{"compound": "the gas-phase ion-pair formation e⁻ + BH2(NMe3) → BH(NMe3)⁺ + H⁻ + e⁻", "method": "PBE0-D3(BJ)//ωB97X-D3(BJ)", "remark": "not checked against measurements", "0 K thermochemical threshold energy [eV]": 9.14}
{"compound": "(11-20) 180° domain wall in wurtzite Al0.750Yb0.250N", "system": "(11-20) armchair IDB, one 240-site random-alloy cell", "method": "r2SCAN on r2SCAN+rVV10 geometries", "remark": "not checked against measurements", "domain wall energy per unit area [mJ/m²]": 250, "mean DW migration barrier, planar wall, per step [mJ/m²]": 192}
{"compound": "extra tin atom in CH2-bridged organosilicate glass (SiCOH) with a CH2 bridge fraction of 0.25", "system": "q = 0, ensemble mean over amorphous models, lowest-energy site in each", "method": "HSE06 on r2SCAN geometries", "remark": "not checked against measurements; the glass is a bond-switching model", "solution energy referenced to the isolated Sn atom [eV]": -0.94}
{"compound": "gaseous AsCl2", "system": "name: arsenic dichloride", "method": "PBE0-D3(BJ)//ωB97X-D3(BJ)", "remark": "not checked against measurements; a ground state's spin is unsure", "AEA [eV]": 1.66, "vertical detachment energy of the anion [eV]": 1.81}
{"compound": "diamond cubic Si", "space_group": "Fd-3m", "system": "nitrogen-vacancy complex, defect charge 0, Cs point symmetry", "method": "HSE06 at r2SCAN's lattice", "mean bond length d_N–Si from the defect N to its 3 nearest Si atoms (64-atom host supercell, 1×1×1 k-mesh) [angstrom]": 1.836}
{"compound": "beta-ZrF4 (-111)", "system": "reaction Zr(C2H5)2* + 2 F* → Zr vacancy + ZrF2(C2H5)2(g) at a top Zr atom (originally bonded to 6 F), 1.80 nm² supercell", "method": "r2SCAN+rVV10", "remark": "not checked against measurements", "energy cost of releasing the etch product from the surface into the gas phase [eV]": 2.36}
{"compound": "cubic BaF2", "space_group": "Fm-3m", "system": "cleavage along the (111) plane, CaF2-type, interlayer spacing 1.79 Å at the cut, F termination on both faces", "method": "DFT-r2SCAN", "bonds cut per unit area of the cleavage plane [per nm²]": 30.1, "elastic stiffness C′_33 (x′_3 along the plane normal) [GPa]": 96}
{"compound": "the gas-phase ion-pair formation e⁻ + Mo(iPrCp)H → Mo(iPrCp)⁺ (rearranged) + H⁻ + e⁻", "method": "ωB97M-V//ωB97X-D3(BJ)", "remark": "not checked against measurements; a ground state's spin is unsure", "0 K thermochemical threshold energy [eV]": 7.87}
{"compound": "gaseous GaF", "system": "name: gallium monofluoride", "method": "ωB97X-D3(BJ)", "Ga–F interatomic distance [angstrom]": 1.790}
{"compound": "non-crystalline SiO2 with 4.1 F atoms per square nanometre", "system": "ligand transfer F* + AlCl(CH3)2 → CH3* + AlFCl(CH3), which hands CH3 to a top Si atom (originally bonded to 3 O and 1 F), 1.45 nm² supercell", "method": "HSE06-D3(BJ)//r2SCAN+rVV10", "remark": "r2SCAN+rVV10 missed its lab check on barriers; a higher saddle may lie on the way; one patch of a glass that a learned potential made", "Ea from the adsorbed state [eV]": 1.30, "transition-state energy relative to the separated reactants [eV]": 0.48, "backward barrier from the adsorbed product state [eV]": 1.73, "max_(i<j) (Ej − Ei) along the reaction path, including desorption [eV]": 1.30}
{"compound": "an isolated pair of neutral Al and Sc atoms", "system": "lowest electronic state found, positive if the Sc end is positive", "method": "scalar-relativistic r2SCAN", "μ at 1 Å separation [D]": 3.15, "μ at 1.1 Å separation [D]": 3.82, "μ at 1.2 Å separation [D]": 4.51, "μ at 1.3 Å separation [D]": 4.93, "μ at 1.4 Å separation [D]": 5.29, "μ at 1.5 Å separation [D]": 5.58}
{"compound": "clean (0001) surface of ruthenium", "system": "reaction Hf(NMe2)4 → C8H23HfN4* + H* (by C-H scission; Hf(NMe2)4 = tetrakis(dimethylamido)hafnium) at a full inhibitor layer of butylamine (bound by BuNH2 → C4H10N* + ½ H2; 2.5 per nm²), surface cell area 1.57 nm²", "method": "r2SCAN+rVV10", "transition-state C–H distance (reacting atoms) [angstrom]": 1.62, "transition-state H–Ru distance (reacting atoms) [angstrom]": 1.64, "transition-state C–Ru distance (reacting atoms) [angstrom]": 2.33}
{"compound": "InGaZnO4", "space_group": "P2/m", "system": "vacancy of O next to a vacancy of O, Ga and Zn ordered in rows, charge 0, on the O site with 2 Ga at 1.88 to 2.15 Å and 2 Zn at 1.97 Å, atom: O with 2 Ga at 1.92 to 1.95 Å and 2 Zn at 2.03 to 2.25 Å, 2.6 Å from the defect", "method": "r2SCAN ΔSCF", "remark": "such values missed their lab check", "oxygen 1s core-electron binding energy minus its value at the same site in the defect-free lattice [eV]": -0.17, "O 1s BE shift referenced to the mean over O sites in the pristine host [eV]": 0.10, "O 1s BE shift due to initial-state effects, relative to the same lattice site in the pristine bulk [eV]": 0.15, "screening contribution to the O 1s binding-energy shift with respect to the corresponding site in the pristine crystal [eV]": -0.32}
{"compound": "a Si dangling bond (backed by three N) near the interface of SiO2 on Si3N4 (model 2)", "system": "2.4 Å into the amorphous Si3N4 from interface 2", "method": "DFT-HSE06", "remark": "one site in one model; this method missed its lab check", "vertical defect level above the valence band edge of amorphous Si3N4, charge state 0 to -1 [eV]": 3.84, "lattice relaxation energy following the vertical 0 → -1 transition [eV]": 1.29, "vertical defect level above the valence band edge of amorphous Si3N4, charge state -1 to 0 [eV]": 1.21, "lattice relaxation energy following the vertical -1 → 0 transition [eV]": 1.34, "ΔQ (0/-1) [amu^½ Å]": 1.9}
{"compound": "reaction [InCl5(H2O)]²⁻ + Cl⁻ ⇌ [InCl6]³⁻ + H2O in aqueous solution", "method": "PBE0-D3(BJ)/SMD//B3LYP-D4 with no outer waters", "remark": "the same calculation in ωB97M-V/SMD missed its lab check; the method's mean absolute error on like measurements is 8.8 log units", "log K for binding at 25 °C": -1.2}
{"compound": "amorphous In-Ga-Zn oxide (In:Ga:Zn = 1:1:4)", "system": "O atom (bonded to 1 In, 1 Ga and 2 Zn at 1.87 to 2.32 Å), defect-free, quenched sample 1", "method": "LAK on r2SCAN geometries", "remark": "such values missed their lab check; a learned potential made the glass", "C_Q (e²qQ/h) of ¹⁷O [MHz]": 1.48}
{"compound": "ZrO2 (polar orthorhombic, No. 29) doped with Ga and Nb on 6.25% and 6.25% of the cation sites respectively", "system": "σ = 0, Zr28Ga2Nb2O64 SQS (one configuration), monodomain, direction 1 = longest axis, direction 3 = +P defined from the fluorite structure", "method": "r2SCAN+rVV10", "remark": "not checked against measurements", "C11 [GPa]": 321, "C22 [GPa]": 368, "C33 [GPa]": 375, "C23 [GPa]": 123, "C13 [GPa]": 92, "C12 [GPa]": 118}
{"compound": "the reaction NbI5(g) + 13/4 SiH2Cl2(g) → NbSi2(s) + 5/4 SiI4(g) + 13/2 HCl(g)", "method": "rev-vdW-DF2", "remark": "this method missed its lab check, putting depositions too far uphill", "ZPE-uncorrected reaction energy (electronic energies only) [eV]": 3.09, "ΔG_rxn (200 °C, each gas at 1 bar) [eV]": 1.06, "ΔG_rxn (300 °C, each gas at 1 bar) [eV]": 0.66, "ΔG_rxn (400 °C, each gas at 1 bar) [eV]": 0.26}
{"compound": "cubic diamond (C)", "system": "substitutional bromine, [defect] = 1×10²⁰ cm⁻³, q = +1, ignoring scattering from mobile carriers", "method": "HSE06 (partly with r2SCAN force constants) + T-matrix and Boltzmann transport", "remark": "the same calculation in r2SCAN missed its lab check on dopants that give free carriers; from a small supercell, whose images affect the defect strongly; the force constants are rough", "mode-averaged phonon-defect scattering rate at ν = 4 THz [ns⁻¹]": 4.7, "mode-averaged phonon-defect scattering rate at ν = 6 THz [ns⁻¹]": 78, "mode-averaged phonon-defect scattering rate at ν = 8 THz [ns⁻¹]": 860, "mode-averaged phonon-defect scattering rate at ν = 12 THz [ns⁻¹]": 170, "mode-averaged phonon-defect scattering rate at ν = 16 THz [ns⁻¹]": 160, "mode-averaged phonon-defect scattering rate at ν = 24 THz [ns⁻¹]": 140}
{"compound": "Al2O3 in non-crystalline form", "system": "reaction Al-O + HCl → Al-Cl + H-O of one molecule with one Al-O bond, min. found across such bonds", "method": "PBE0-D3(BJ) on r2SCAN+rVV10 geometries", "remark": "the same calculation in r2SCAN+rVV10 missed its lab check on reaction energies; a learned potential made the glass; the search is unsure in glasses with a metal; the attacked bond doesn't fully break", "E(product) − E(empty glass) − E(free molecule) [eV]": -0.59}
{"compound": "isolated neutral P–V atom pair", "system": "lowest state found, head-on (180° c.m. scattering), c.m. energies", "method": "scalar-relativistic Hartree-Fock", "remark": "not checked against measurements", "minimum internuclear distance at a collision energy of 1 eV [angstrom]": 1.955, "minimum internuclear distance at a collision energy of 3 eV [angstrom]": 1.773, "minimum internuclear distance at a collision energy of 10 eV [angstrom]": 1.490, "minimum internuclear distance at a collision energy of 30 eV [angstrom]": 1.203, "minimum internuclear distance at a collision energy of 100 eV [angstrom]": 0.926, "minimum internuclear distance at a collision energy of 300 eV [angstrom]": 0.692}
{"compound": "S vacancy near the a-SiO2/monolayer-MoS2 interface", "system": "1.5 Å from interface 2 on the monolayer MoS2 side, 3-fold Mo-coordinated site", "method": "TASK", "remark": "one site in one model; shallow levels aren't counted; a nearby site is lower; the defect moves or rebonds away from this site; a broken-symmetry spin state", "energetically favored charge state with EF at the top of the valence band of monolayer MoS2 [e]": 0.00, "energetically favored charge state for a Fermi energy at the bottom of the conduction band of single-layer MoS2 [e]": -1}
{"compound": "clean Si(001)-2×1, with one As atom just under the site", "system": "reaction AsH3(g) → AsH2* + H* (dissociative adsorption) at the two atoms of one dimer (bare Si and bare Si), 2.36 nm² cell", "method": "transition-state theory on rev-vdW-DF2//r2SCAN+rVV10", "remark": "r2SCAN+rVV10 missed its lab check on barriers", "log10 of the reaction rate per free site in s⁻¹ from the gas at 1 Torr and 400 °C": 3.4, "log10 of the reaction rate per free site in s⁻¹ from the gas at 1 Torr and 600 °C": 3.2, "log10 of the reaction rate per free site in s⁻¹ from the gas at 1 Torr and 800 °C": 3.1, "log10 of the reaction rate per free site in s⁻¹ from the gas at 1 Torr and 1000 °C": 3.1, "log10 k_ads→TS (k in s⁻¹) at 400 °C": 8.5, "log10 k_ads→TS (k in s⁻¹) at 600 °C": 9.5}
{"compound": "tetragonal P42/nmc HfO2 with Ti substituting 6.25% of the cations", "system": "εxx = εyy = -1% referred to the polar phase's (111) plane, this phase's own lowest-energy orientation, one SQS realization, Hf30Ti2O64", "method": "HSE06 on r2SCAN+rVV10 geometries", "remark": "not checked against measurements; the tetragonal cell is distorted, and is tetragonal only on average", "HOMO offset relative to the polar Pca2_1 film, with levels aligned at the anions [eV]": -0.09, "conduction band minimum relative to that of the polar Pca21 film (aligned at the anions) [eV]": 0.34}
{"compound": "Ta(HCl)(NH)Cl4 adsorbed on the nitrogen-terminated (10-11) face of epsilon-phase TaN", "method": "optB88-vdW//rev-vdW-DF2", "remark": "the same calculation in rev-vdW-DF2 missed its lab check", "formation energy taking Ta(s), HCl(g), NH3(g) and H2(g) as the reference states [eV]": -7.55}
{"compound": "gas-phase dissociative electron attachment e⁻ + Ge(OH)(OiPr) → Ge(OH)⁻ + OiPr", "method": "PBE0-D3(BJ)//ωB97X-D3(BJ)", "remark": "not checked against measurements", "0 K thermochemical threshold energy [eV]": 3.22}
{"compound": "clean (110) surface of molybdenum", "system": "reaction Mo(NMe2)4 → Mo(NMe2)3* + NMe2* (Mo(NMe2)4 = tetrakis(dimethylamido)molybdenum) at a full inhibitor layer of aniline (bound by aniline → C6H6N* + ½ H2; 2.6 per nm²), less one molecule per cell,, surface cell area 1.54 nm²", "method": "r2SCAN+rVV10", "remark": "an unconfirmed saddle", "shorter of the two Mo-N distances involved in the reaction at the transition state [angstrom]": 2.16, "longer of the two reacting Mo-N distances at the TS [angstrom]": 2.82, "transition-state Mo–Mo separation at the reaction centre [angstrom]": 2.94}
{"compound": "Al(C2H5)3 adsorbed on Al/Ni-terminated NiAl(110) precovered with 12.8 Al per nm²", "system": "0.94 nm² cell", "method": "rev-vdW-DF2", "remark": "an adsorbed state may be short-lived", "net Bader charge of the adsorbate [e]": -0.37, "adsorption-induced work function shift Δφ [eV]": -0.26, "maximum harmonic vibrational wavenumber of the adsorbate [cm-1]": 3000}
{"compound": "SiF3CH3(ads) → SiF2CH3(ads) + F(ads) on Ni-terminated δ-Ni2Si(100) (axes b < a < c)", "method": "rev-vdW-DF2", "remark": "not checked against measurements", "reaction energy with each species adsorbed separately [eV]": 0.12}
{"compound": "gaseous Al(C2H5)2(EtCp)", "system": "10 Pa in N2 diluent (100 Pa)", "method": "unimolecular rate theory on PBE0-D3(BJ)", "remark": "the same calculation in ωB97M-V missed its lab check on main-group rates", "log10(total rate constant/s⁻¹) for single-step unimolecular thermal decomposition at 100 °C": -9.2, "log10(total rate constant/s⁻¹) for single-step unimolecular thermal decomposition at 200 °C": -4.5, "log10(total rate constant/s⁻¹) for single-step unimolecular thermal decomposition at 300 °C": -1.4, "log10(total rate constant/s⁻¹) for single-step unimolecular thermal decomposition at 400 °C": 0.8, "onset temperature of one-step unimolecular decomposition, criterion k_tot = 0.01 s⁻¹ [°C]": 275}
{"compound": "the reactant complex of the gas-phase reaction CH3CH2OH + SiF(OSiH3)3 → HF + Si(OSiH3)3(OCH2CH3)", "system": "singlet; second reactant: a molecular model of a fluoride; surface modeled: silica", "method": "ωB97X-D3(BJ)", "H–O distance (bond broken in the reaction) [angstrom]": 0.97, "hydrogen-oxygen bond order from Mayer analysis for the bond that the reaction breaks": 0.96, "Si–F distance (bond broken in the reaction) [angstrom]": 1.60, "silicon-fluorine bond order from Mayer analysis for the bond that the reaction breaks": 1.11, "d(H–F) for the bond formed by the reaction [angstrom]": 2.30, "hydrogen-fluorine bond order from Mayer analysis for the bond that the reaction forms": 0.00}
{"compound": "reaction SiF3-SiH3 + HF (Si-Si cleavage, aqueous, Si cluster model)", "system": "associative alternative to the lowest reaction path identified, at 1 M etchant with 3 more explicit waters", "method": "LC-ωPBE-D3(BJ)/SMD//B3LYP-D4", "remark": "this method missed its lab check", "activation free energy at 25 °C (largest rise from the reactants or any earlier minimum) [kJ mol⁻¹]": 121.9}